Simulation summary

compound	system	method	remark	highest defect-mode frequency in the harmonic, fixed-host approximation [1/cm]	net Bader charge of that fluorine atom [e]
F occupying the oxygen site in a-InGaZnO₄	charge +1, as a fluoride ion, with F bonded to Ga at 2.13 Å, In at 2.21 Å, In at 2.31 Å, In at 2.45 Å	r2SCAN	a learned potential made the glass	367	-0.81
fluorine substituting for oxygen in amorphous indium gallium zinc oxide (In:Ga:Zn = 2:1:3)	charge -1, as a fluoride ion, with two electrons trapped near it, with F bonded to Zn at 1.98 Å, Zn at 2.05 Å, Zn at 2.25 Å	r2SCAN	a learned potential made the glass; in a larger cell the conduction band may take its electrons	354	-0.79